formula; symmetry; case; theory; remark; result
perfluoroethylene; P2_1/c; at 2 GPa; rev-vdW-DF2; doubtful; hole eff. mass (directional harmonic avg.) 3.931 mₑ
InAl3PAs3; Pmm2; -0.8% uniaxial strain along [001]; DD-RSH-CAM; -; calculated direct gap Eg,dir 2.002 eV
Mn6S4SeTe; Cm; on the lattice of Cd6S4SeTe; r2SCAN meta-GGA; -; net magnetization 2.5 μ_B/atom
V7Rh; I4/mmm; -; r²SCAN+rVV10; -; DOS near EF (about ±0.2 eV) 0.863 states/eV per atom
HgSnSeTe; P6_3mc; -; rev-vdW-DF2; -; "strong-absorption edge at α = 10 × 10⁴ cm⁻¹ 1.325 eV; R(589 nm) 39.61 %; n at 589 nm 3.805; absorption index k at 589 nm 1.454; n at 193 nm 1.200; absorption index k at 193 nm 1.825"
Ba2Ir3O8; C2/m; -1.2% biaxial strain in the (001) plane; DFT (PBEsol); -; average volume per atom 15 Å3/atom
La2Rh4CoBi3; P-4m2; -; DFT (PBEsol); -; min. optical phonon freq. at Γ (imag. as negative) 38.26 cm⁻¹
Fe5PtPd3Ni; P4mm; -; EAM (force field); -; average volume per atom 13 Å3/atom
Cu2ZnGaTe4; I-4; -0.5% uniaxial strain along [100]; HSEsol; -; DOS near EF (about ±0.2 eV) 0.377 states/eV per atom
C3H5NSe2; P-1; -; DFT-LDA; -; formation energy per atom -0.1 eV per atom
TiMoReS6; Cm; -; rev-vdW-DF2; -; formation energy per atom -1.0 eV per atom
AgInSn; R3m; -; DFT (PBEsol); -; average volume per atom 22 Å3/atom
TiPtGe2; Pmc2_1; +1.5% uniaxial strain along [010]; PET-OMat-S (machine-learned potential); doubtful: it relaxed to a cell whose proportions differ from the given one's by over 8%; "strain energy Es 0.839 meV atom⁻¹; uniaxial normal stress (compression negative) 1.080 GPa"
Rh2Al3; P-3m1; -; HSE06 hybrid DFT; -; average volume per atom 15 Å3/atom
Si2H2Cl4; P2_1/c; at 4 GPa; r²SCAN+D3(BJ); -; calculated VBM–CBM gap 4.7 eV
Si5P; -; 2D sheet; DFT (PBEsol); -; formation energy per atom 0.4 eV per atom
PtCu3; Pmm2; -3% uniaxial strain along [010]; DFT (PBEsol); -; average volume per atom 12 Å3/atom
SbNi7O12; Cm; -; r2SCAN meta-GGA; -; highest spin magnetic moment among all atomic sites 1.120 Bohr magnetons
CoPdSi2; P2_1; -; MACE-MPA-0 (machine-learned potential); -; average volume per atom 12 Å3/atom
Ti5Zn3; Cmmm; -; PET-OMAD-S (machine-learned potential); without LO-TO splitting; ω_max(Γ) 267 cm⁻¹
Hf3ZrC2S2; P-3m1; -; vdW-DF-cx; -; DOS near EF (about ±0.4 eV) 0.206 states/eV per atom
Zr3GeO8; I-42m; +2.4% shear strain between [001] and [110]; DFT (PBEsol); -; "strain energy Es 0.642 meV atom⁻¹; shear component of the stress tensor 0.786 GPa"
InYAl2N4; P3m1; -1.5% biaxial strain in the (0001) plane; DFT (PBEsol); doubtful; "ε∞ (isotropic average) 6.378; static refractive index n(0) averaged over directions 2.526"
K2TeI2Br2; Amm2; -; r2SCAN meta-GGA; -; formation energy per atom -1.3 eV per atom